First-principles data

We ran DFT (PBE) on the (101) facet of tetragonal cobalt nickel silicide CoNiSi4 (space group P4/mmm, tetragonal) (6.2 Å thick film) and found that its mean distance to the nearest neighbour is 2.295 Å, its distance between the film's outermost nuclei is 4.488 Å and its shortest distance between two atoms is 2.273 Å.

We ran DFT (PBE) on the (100) facet of tetragonal Y-Sc-Pb compound YScPb (space group I4/mmm, tetragonal) (6.7 Å thick film) and found that its mean distance to the nearest neighbour is 3.140 Å, its distance between the film's outermost nuclei is 4.886 Å and its shortest distance between two atoms is 3.094 Å.

When the (010) facet of orthorhombic hafnium tantalum niobium oxide HfTa2NbO8 (space group Imm2, orthorhombic) (10.5 Å thick film) is calculated with DFT (PBE), the mean distance to the nearest neighbour is 1.976 Å, the distance between the film's outermost nuclei is 9.534 Å and the shortest distance between two atoms is 1.883 Å.

When the (001) facet of orthorhombic perovskite ScAlO3 (5.0 Å thick film) is calculated with DFT (PBE), the mean distance to the nearest neighbour is 1.893 Å, the distance between the film's outermost nuclei is 4.075 Å and the shortest distance between two atoms is 1.834 Å.

When the (001) facet of Ga-I (11.6 Å thick film) is calculated with DFT (PBE), the mean distance to the nearest neighbour is 2.551 Å, the distance between the film's outermost nuclei is 9.066 Å and the shortest distance between two atoms is 2.531 Å.

We ran DFT (PBE) on the (110) facet of CsCl-type LaZn (8.0 Å thick film) and found that its mean distance to the nearest neighbour is 3.175 Å, its distance between the film's outermost nuclei is 5.147 Å and its shortest distance between two atoms is 3.161 Å.

We ran DFT (PBEsol) on the (010) facet of orthorhombic ordered Zr0.5Ti0.5Si2 (space group Amm2, orthorhombic) (5.4 Å thick film) and found that its mean distance to the nearest neighbour is 2.509 Å, its distance between the film's outermost nuclei is 3.881 Å and its shortest distance between two atoms is 2.385 Å.

When the (11-20) facet of α-NiS (6.8 Å thick film) is calculated with DFT (r2SCAN), the mean distance to the nearest neighbour is 2.210 Å, the distance between the film's outermost nuclei is 6.548 Å and the shortest distance between two atoms is 2.210 Å.

We ran DFT (PBEsol) on the (110) facet of cubic molybdenum cobalt silicide MoCoSi (space group F-43m, cubic) (7.8 Å thick film) and found that its mean distance to the nearest neighbour is 2.304 Å, its distance between the film's outermost nuclei is 6.059 Å and its shortest distance between two atoms is 2.248 Å.

We ran rev-vdW-DF2 on a two-dimensional structure of 2H graphite (C) (thickness of 4 layers) and found that its mean distance to the nearest neighbour is 1.424 Å, its height between the outermost atoms is 9.967 Å and its mean spacing of the layers is 3.322 Å.

When the (001) facet of cubic barium platinum germanide BaPtGe (space group P213, cubic) (10.3 Å thick film) is calculated with DFT (PBE), the mean distance to the nearest neighbour is 2.677 Å, the distance between the film's outermost nuclei is 8.733 Å and the shortest distance between two atoms is 2.407 Å.

When the (111) facet of L12 Pt3Mn (9.1 Å thick film) is calculated with DFT (PBE), the mean distance to the nearest neighbour is 2.736 Å, the distance between the film's outermost nuclei is 6.849 Å and the shortest distance between two atoms is 2.714 Å.

When the (100) facet of orthorhombic Ti-W compound TiW2 (space group Fmmm, orthorhombic) (7.8 Å thick film) is calculated with DFT (PBEsol), the mean distance to the nearest neighbour is 2.582 Å, the distance between the film's outermost nuclei is 6.271 Å and the shortest distance between two atoms is 2.478 Å.

We ran DFT-LDA on the (100) facet of orthorhombic Ta-Re compound TaRe (space group Cmmm, orthorhombic) (11.0 Å thick film) and found that its mean distance to the nearest neighbour is 2.630 Å, its distance between the film's outermost nuclei is 9.364 Å and its shortest distance between two atoms is 2.550 Å.

When the (11-20) facet of rhombohedral ordered Ba0.5Sr0.5O (space group R-3m, rhombohedral) (5.7 Å thick film) is calculated with DFT (PBE), the mean distance to the nearest neighbour is 2.550 Å, the distance between the film's outermost nuclei is 3.782 Å and the shortest distance between two atoms is 2.494 Å.

We ran DFT (PBEsol) on the (11-20) facet of rhombohedral palladium gallium aluminum germanide PdGa2Al2Ge (space group R3m, rhombohedral) (4.3 Å thick film) and found that its mean distance to the nearest neighbour is 2.531 Å, its distance between the film's outermost nuclei is 3.434 Å and its shortest distance between two atoms is 2.426 Å.

We ran DFT-LDA on a film with its surfaces parallel to the (111) planes of Cs2GeCl6 (thickness ~11 Å, Cu replacing the outermost Cs atoms) and found that its mean distance to the nearest neighbour is 2.312 Å, its height between the outermost atoms is 8.398 Å and its distance from a replaced site to the nearest atom of the rest of the film is 2.175 Å.

When the (100) surface of rutile WO2 (space group P42/mnm) (10.0 Å film) is calculated with DFT (PBE), the mean distance to the nearest neighbour is 1.938 Å, the distance between the film's outermost nuclei is 10.08 Å and the shortest distance between two atoms is 1.879 Å.

When the (110) surface of BeZnSe2 (space group I-42d) (9.7 Å film) is calculated with DFT (PBE), the mean distance to the nearest neighbour is 2.269 Å, the distance between the film's outermost nuclei is 8.293 Å and the shortest distance between two atoms is 2.161 Å.

We ran DFT (PBE) on the (10-10) facet of hexagonal molybdenum nitride Mo2N (space group P63/mmc, hexagonal) (5.0 Å thick film) and found that its mean distance to the nearest neighbour is 2.093 Å, its distance between the film's outermost nuclei is 3.119 Å and its shortest distance between two atoms is 2.085 Å.

We ran DFT (PBE) on the (11-20) facet of trigonal In2NP (space group P3m1, trigonal) (7.8 Å thick film) and found that its mean distance to the nearest neighbour is 2.227 Å, its distance between the film's outermost nuclei is 6.945 Å and its shortest distance between two atoms is 2.081 Å.

We ran DFT (PBEsol) on the (111) facet of cubic Ag2O (space group Pn-3m, cubic) (8.1 Å thick film) and found that its mean distance to the nearest neighbour is 2.045 Å, its distance between the film's outermost nuclei is 6.747 Å and its shortest distance between two atoms is 2.017 Å.

We ran DFT (PBE) on the (10-10) facet of 2H-ZnS (13.3 Å thick film) and found that its mean distance to the nearest neighbour is 2.310 Å, its distance between the film's outermost nuclei is 11.43 Å and its shortest distance between two atoms is 2.224 Å.

When the (11-20) facet of hexagonal Nb2BP (space group P63/mmc, hexagonal) (8.4 Å thick film) is calculated with DFT (PBE), the mean distance to the nearest neighbour is 2.289 Å, the distance between the film's outermost nuclei is 6.888 Å and the shortest distance between two atoms is 2.180 Å.